Computed values

[PBEsol] Ni₂AuCu₈, (001) film, about 11 Å thick (on the ordered crystal's own axes): lattice parameter along the a axis = 3.591 Å, cell parameter along the b axis = 13.01 Å, average nearest-neighbor distance = 2.448 Å, thickness between the outermost atoms = 10.42 Å
[r2SCAN] Pd₆Ag₂Ge [P6̄2m, #189]: lattice parameter along the a axis = 7.520 Å, c-axis lattice parameter = 2.850 Å
[r2SCAN] TiCo₂Al₅ [I4/mmm, #139]: lattice parameter along the a axis = 3.881 Å, c-axis lattice parameter = 14.36 Å
[r2SCAN] In₄Al₃P₄As₃ [Cm, #8], Sb at the P position (Sb_P) (site 3 of 4), 1 in 12: lattice parameter along the a axis = 7.145 Å, cell parameter along the b axis = 4.125 Å, c-axis lattice parameter = 23.74 Å, average bond length at the dopant site (4 nearest neighbors) = 2.698 Å, volumetric strain based on volume per atom = 1.603 %
[r2SCAN] Nb2GaC [R-3m]: lattice parameter along the a axis = 3.148 Å, c-axis lattice parameter = 20.41 Å, volumetric mass density = 7.607 g/cm^3, average nearest-neighbor distance = 2.347 Å, closest atom–atom distance = 2.178 Å [measured: Nb2GaC (P63/mmc): density = 7.73 g/cm³ (theoretical density from lattice parameters)]
[r2SCAN] Sr₃CaIrO₆ [R3̄c, #167], S at the O position (S_O), 1 in 24: lattice parameter along the a axis = 9.830 Å, c-axis lattice parameter = 11.56 Å, average distance from the dopant atom to the nearest neighboring atom = 2.315 Å, volumetric strain based on volume per atom = 2.853 %
[r2SCAN+rVV10] GeO [Pca2₁, #29], P at the O position (P_O), 1 in 16: lattice parameter along the a axis = 5.109 Å, cell parameter along the b axis = 5.194 Å, c-axis lattice parameter = 4.814 Å, average bond length at the dopant site (3 nearest neighbors) = 2.414 Å, volumetric strain based on volume per atom = 1.127 %
[r2SCAN] InAlBP₃ [P3m1, #156], Ge at the P position (Ge_P) (next to 1 B), 1 in 27: lattice parameter along the a axis = 3.746 Å, c-axis lattice parameter = 9.511 Å, average distance from the dopant atom to the nearest neighboring atom = 2.031 Å, volumetric strain based on volume per atom = 0.309 %
[r2SCAN] Sr2GeO4 [Fddd], Si substituting for Ge, 1 in 4: lattice parameter along the a axis = 6.535 Å, cell parameter along the b axis = 10.39 Å, c-axis lattice parameter = 13.03 Å, average bond length at the dopant site (4 nearest neighbors) = 1.648 Å, volumetric strain based on volume per atom = -1.438 %
[r2SCAN] ordered CdSe₀.₂₅Te₀.₇₅ [Pc, #7]: lattice parameter along the a axis = 7.872 Å, cell parameter along the b axis = 9.164 Å, c-axis lattice parameter = 7.872 Å
[PBEsol] Zn₂Pt₁₆Si₉ [Cm, #8], middle pair: lattice parameter along the a axis = 9.501 Å, cell parameter along the b axis = 11.52 Å, c-axis lattice parameter = 7.353 Å, minimum Zn–Zn separation = 3.548 Å
[r2SCAN] Cd2Hg3Se3Te2 [Cm]: lattice parameter along the a axis = 7.762 Å, cell parameter along the b axis = 4.480 Å, c-axis lattice parameter = 18.44 Å
[HSE06] α-BaZrP₂O₈ [C2/m, #12], S at the O position (S_O) (site 2 of 3), 1 in 32: lattice parameter along the a axis = 8.769 Å, cell parameter along the b axis = 5.328 Å, c-axis lattice parameter = 7.972 Å, average distance from the dopant atom to the nearest neighboring atom = 2.001 Å, volumetric strain based on volume per atom = 2.095 %
[r2SCAN+rVV10] SrGe₂P₂ [R3̄m, #166]: lattice parameter along the a axis = 3.878 Å, c-axis lattice parameter = 25.15 Å
[r2SCAN] Ta₃V₂C₅ [C2/m, #12]: lattice parameter along the a axis = 10.24 Å, cell parameter along the b axis = 3.082 Å, c-axis lattice parameter = 7.564 Å, volumetric mass density = 11.26 g/cm^3, average nearest-neighbor distance = 2.112 Å, β (conventional cell) = 119.5 deg
[r2SCAN] In₈Ga₄B₄As₁₅N [Cm, #8]: lattice parameter along the a axis = 13.82 Å, cell parameter along the b axis = 7.863 Å, c-axis lattice parameter = 13.91 Å